formula  system  functional  remark  result
the reaction Al(CH3CH(CH2)CH3)Cl2* → AlCl2* + CH3CH(CH2)CH3* on Al/Ru-terminated RuAl(110)  -  harmonic transition-state theory on optB88-vdW//rev-vdW-DF2  the same calculation in rev-vdW-DF2 missed its lab check on barriers  200 °C forward rate constant, log10(k/s⁻¹) 6.8; 300 °C forward rate constant, log10(k/s⁻¹) 7.9; 400 °C forward rate constant, log10(k/s⁻¹) 8.7; log10 of the reverse rate constant in s⁻¹ at 300 °C, per site at unit coverages 9.7; log10 of the reactive sticking coefficient at 300 °C 0.0
reaction HfCpCl3* → HfCl3* + (Cp)* on Hf/N-terminated HfN(100)  -  harmonic transition-state theory on optB88-vdW//rev-vdW-DF2  the same calculation in rev-vdW-DF2 missed its lab check on barriers; DFT didn't follow the whole path  200 °C forward rate constant, log10(k/s⁻¹) 5.9; 300 °C forward rate constant, log10(k/s⁻¹) 7.2; 400 °C forward rate constant, log10(k/s⁻¹) 8.1; log10 of the reverse rate constant in s⁻¹ at 300 °C, per site at unit coverages 8.9; log10 of the reactive sticking coefficient at 300 °C 0.0
the reaction HCOOH* + I* → HCOO* + HI* on Mo(321) precovered with 5.4 I per nm²  1.11 nm² cell  harmonic transition-state theory on rev-vdW-DF2  this method missed its lab check on clean surfaces' barriers; the layer rearranges into a higher form than its reference, and a lower one may exist; the path's real top is probably higher; only an estimate, as no saddle converged  log10 of the forward rate coefficient in s⁻¹ per surface site at 200 °C, for unit coverages of the reactants 7.2; log10 of the forward rate coefficient in s⁻¹ per surface site at 300 °C, for unit coverages of the reactants 8.4; log10 of the forward rate coefficient in s⁻¹ per surface site at 400 °C, for unit coverages of the reactants 9.3; log10 of the reverse rate constant in s⁻¹ at 300 °C, per site at unit coverages 9.6
reaction Rh(CH2CHCHCH2)(Cp)* + H* → Rh(CH2CHCHCH2)* + CpH* on Rh(211) precovered with 11.2 H per nm²  slab area 1.78 × 10⁻¹⁴ cm² per cell  harmonic transition-state theory on RPBE//rev-vdW-DF2  the barrier may be too low, as DFT didn't follow the whole path; DFT didn't follow the whole path; may be too fast, as any rise to the separated fragments isn't counted  log10 of the forward rate coefficient in s⁻¹ per surface site at 200 °C, for unit coverages of the reactants 6.9; log10 of the forward rate coefficient in s⁻¹ per surface site at 300 °C, for unit coverages of the reactants 8.0; log10 of the forward rate coefficient in s⁻¹ per surface site at 400 °C, for unit coverages of the reactants 8.8
the reaction RhCl(CO)* → RhCl* + CO* on Si-terminated MnP-type RhSi(011) (axes b < a < c) precovered with 3.8 Cl per nm²  1.58 nm² cell  harmonic transition-state theory on RPBE//rev-vdW-DF2  the barrier may be too high, as the path starts above the reactants' lowest state; the saddle has no imaginary mode on a rigid slab  200 °C forward rate constant, log10(k/s⁻¹) 1.1; 300 °C forward rate constant, log10(k/s⁻¹) 3.1; 400 °C forward rate constant, log10(k/s⁻¹) 4.5; log10 of the reverse rate constant in s⁻¹ at 300 °C, per site at unit coverages 6.5
reaction NiCp2* → Ni(cyclo[CCHCHCHCH])(Cp)* + H* on Ni/Si-terminated NiSi(010) (axes b < a < c)  -  harmonic transition-state theory on optB88-vdW//rev-vdW-DF2  the same calculation in rev-vdW-DF2 missed its lab check on barriers  200 °C forward rate constant, log10(k/s⁻¹) 5.3; 300 °C forward rate constant, log10(k/s⁻¹) 6.7; 400 °C forward rate constant, log10(k/s⁻¹) 7.7; log10 of the reactive sticking coefficient at 300 °C 0.0
transfer of the cyclic ligand from Ni(cyclo[C(CHCH3)CHCHCHCH])* to the Al-terminated Ni2Al3(10-11) surface, leaving a bare Ni adatom  -  harmonic transition-state theory on r2SCAN+rVV10//rev-vdW-DF2  the same calculation in rev-vdW-DF2 missed its lab check on barriers; the surface itself rearranges  200 °C forward rate constant, log10(k/s⁻¹) -3.2; 300 °C forward rate constant, log10(k/s⁻¹) -0.4; 400 °C forward rate constant, log10(k/s⁻¹) 1.5
reaction CH3OH* → CH3* + OH* on Ru(10-15) precovered with 1.8 (Cp) per nm²  slab area 1.69 × 10⁻¹⁴ cm² per cell  harmonic transition-state theory on rev-vdW-DF2  this method missed its lab check on clean surfaces' barriers  200 °C forward rate constant, log10(k/s⁻¹) -2.1; 300 °C forward rate constant, log10(k/s⁻¹) 0.4; 400 °C forward rate constant, log10(k/s⁻¹) 2.2; log10 of the reverse rate constant in s⁻¹ at 300 °C, per site at unit coverages -15.1; base-10 logarithm of the reaction probability per incident gas molecule at 300 °C, if not blocked by the layer -8.9
MoO2Cl2* dissociation into MoOCl2* and O* on the Si-terminated (112) surface of tetragonal MoSi2 with 7.3 preadsorbed H atoms per nm²  slab area 1.24 × 10⁻¹⁴ cm² per cell  harmonic transition-state theory on r2SCAN+rVV10//rev-vdW-DF2  the same calculation in rev-vdW-DF2 missed its lab check on clean surfaces' barriers; the surface itself rearranges; the layer rearranges into a higher form than its reference, and a lower one may exist; an adsorbed state may be short-lived; it may split as it lands; may be too fast, as any rise to the separated fragments isn't counted  200 °C forward rate constant, log10(k/s⁻¹) 5.1; 300 °C forward rate constant, log10(k/s⁻¹) 6.5; 400 °C forward rate constant, log10(k/s⁻¹) 7.6
reaction CoCp(CO)2* → CoCp(CO)* + CO* on Si-terminated CoSi2(111) precovered with 5.4 CH3 per nm²  slab area 1.49 × 10⁻¹⁴ cm² per cell  harmonic transition-state theory on optB88-vdW//rev-vdW-DF2  the same calculation in rev-vdW-DF2 missed its lab check on clean surfaces' barriers; the surface itself rearranges; may be too fast, as any rise to the separated fragments isn't counted  200 °C forward rate constant, log10(k/s⁻¹) 10.9; 300 °C forward rate constant, log10(k/s⁻¹) 11.3; 400 °C forward rate constant, log10(k/s⁻¹) 11.6; base-10 logarithm of the reaction probability per incident gas molecule at 300 °C, if not blocked by the layer 0.0
the reaction CH3CCHC(CH2)O* → CH2CCHC(CH2)O* + H* on Al-terminated NiAl(100)  -  harmonic transition-state theory on optB88-vdW//rev-vdW-DF2  the same calculation in rev-vdW-DF2 missed its lab check on barriers  200 °C forward rate constant, log10(k/s⁻¹) 7.0; 300 °C forward rate constant, log10(k/s⁻¹) 8.1; 400 °C forward rate constant, log10(k/s⁻¹) 8.8; log10 of the reverse rate constant in s⁻¹ at 300 °C, per site at unit coverages 3.4
elementary step CH3C(O)2CHC(CH)O* + O* → CH3C(O)2CHC(C)O* + OH* on Ir(100)  -  harmonic transition-state theory on r2SCAN+rVV10//rev-vdW-DF2  the same calculation in rev-vdW-DF2 missed its lab check on barriers  log10 of the forward rate coefficient in s⁻¹ per surface site at 200 °C, for unit coverages of the reactants 2.9; log10 of the forward rate coefficient in s⁻¹ per surface site at 300 °C, for unit coverages of the reactants 4.7; log10 of the forward rate coefficient in s⁻¹ per surface site at 400 °C, for unit coverages of the reactants 5.9; log10 of the reverse rate constant in s⁻¹ at 300 °C, per site at unit coverages 3.7
the reaction NH* + O* → OH* + N* on Al/Cu-terminated θ-CuAl2(101)  -  harmonic transition-state theory on RPBE//rev-vdW-DF2  -  log10 of the forward rate coefficient in s⁻¹ per surface site at 200 °C, for unit coverages of the reactants 0.5; log10 of the forward rate coefficient in s⁻¹ per surface site at 300 °C, for unit coverages of the reactants 2.7; log10 of the forward rate coefficient in s⁻¹ per surface site at 400 °C, for unit coverages of the reactants 4.3
dissociation of adsorbed SiF3CH3 into adsorbed SiF2CH3 and F on the Si/Ti-terminated Ti5Si3(0001) surface  -  harmonic transition-state theory on r2SCAN+rVV10//rev-vdW-DF2  the same calculation in rev-vdW-DF2 missed its lab check on barriers; run without spin, with rev-vdW-DF2's change with spin added; the program warned about an electronic state  200 °C forward rate constant, log10(k/s⁻¹) 11.8; 300 °C forward rate constant, log10(k/s⁻¹) 12.0; 400 °C forward rate constant, log10(k/s⁻¹) 12.1; log10 of the reverse rate constant in s⁻¹ at 300 °C, per site at unit coverages -2.0; log10 of the reactive sticking coefficient at 300 °C 0.0
the reaction Ti(C6H6)2* → Ti(C6H6)* + C6H6* on Si-terminated C54-TiSi2(111) precovered with 3.9 N(CH3)2 per nm²  1.82 nm² cell  harmonic transition-state theory on RPBE//rev-vdW-DF2  the barrier may be too high, as the path starts above the reactants' lowest state; the layer rearranges into a higher form than its reference, and a lower one may exist; the search may have missed a lower arrangement of the layer; DFT didn't follow the whole path; may be too fast, as any rise to the separated fragments isn't counted; the reactant is unbound in this method, so this means little  200 °C forward rate constant, log10(k/s⁻¹) -27.5; 300 °C forward rate constant, log10(k/s⁻¹) -20.8; 400 °C forward rate constant, log10(k/s⁻¹) -16.0
reaction Hacac* → acac* + H* on Al/Cu-terminated η2-CuAl(001) (axes b < c < a)  Hacac: acetylacetone (enol), acac: acetylacetonate  harmonic transition-state theory on RPBE//rev-vdW-DF2  the surface itself rearranges  200 °C forward rate constant, log10(k/s⁻¹) 4.7; 300 °C forward rate constant, log10(k/s⁻¹) 6.2; 400 °C forward rate constant, log10(k/s⁻¹) 7.2; log10 of the reverse rate constant in s⁻¹ at 300 °C, per site at unit coverages -1.3; log10 of the reactive sticking coefficient at 300 °C -4.6
splitting of surface-bound SiH2Cl2 into adsorbed SiH2Cl and one chlorine adatom on the silicon-terminated (110) face of Mo3Si precovered with 14.8 fluorine atoms per square nanometer  slab area 1.35 × 10⁻¹⁴ cm² per cell  harmonic transition-state theory on optB88-vdW//rev-vdW-DF2  the same calculation in rev-vdW-DF2 missed its lab check on clean surfaces' barriers; the surface itself rearranges; the layer rearranges into a lower form than its reference; it may split as it lands; the layer has a lower arrangement that the search missed; counts from the reactant's rearranged layer; the top may be too high, as its layer is in a higher form than the reactant's; may include a further rebuilding of the surface  200 °C forward rate constant, log10(k/s⁻¹) -14.6; 300 °C forward rate constant, log10(k/s⁻¹) -10.0; 400 °C forward rate constant, log10(k/s⁻¹) -6.8
Al(N(CH3)2)2* + ZrCl4* → Al(N(CH3)2)2Cl* + ZrCl3* on Al-terminated D0_23 ZrAl3(110)  -  harmonic transition-state theory on RPBE//rev-vdW-DF2  -  log10 of the forward rate coefficient in s⁻¹ per surface site at 200 °C, for unit coverages of the reactants 1.3; log10 of the forward rate coefficient in s⁻¹ per surface site at 300 °C, for unit coverages of the reactants 3.1; log10 of the forward rate coefficient in s⁻¹ per surface site at 400 °C, for unit coverages of the reactants 4.4; log10 of the reverse rate constant in s⁻¹ at 300 °C, per site at unit coverages 7.2
the reaction SiFI* → SiF* + I* on Si-terminated Mo5Si3(110)  -  harmonic transition-state theory on optB88-vdW//rev-vdW-DF2  the same calculation in rev-vdW-DF2 missed its lab check on barriers  200 °C forward rate constant, log10(k/s⁻¹) 9.2; 300 °C forward rate constant, log10(k/s⁻¹) 9.8; 400 °C forward rate constant, log10(k/s⁻¹) 10.2; log10 of the reverse rate constant in s⁻¹ at 300 °C, per site at unit coverages 5.0
the reaction Sc(Me-amd)2* → Sc(Me-amd)* + Me-amd* on Sc/Si-terminated ScSi(010) (axes c < a < b)  Me-amd: N,N'-dimethylacetamidinate  harmonic transition-state theory on optB88-vdW//rev-vdW-DF2  the same calculation in rev-vdW-DF2 missed its lab check on barriers; the saddle has no imaginary mode on a rigid slab; the barrier may be too low, as DFT didn't follow the whole path; the saddle is mainly another motion than the bond's breaking  200 °C forward rate constant, log10(k/s⁻¹) -14.2; 300 °C forward rate constant, log10(k/s⁻¹) -9.5; 400 °C forward rate constant, log10(k/s⁻¹) -6.2; log10 of the reverse rate constant in s⁻¹ at 300 °C, per site at unit coverages 1.1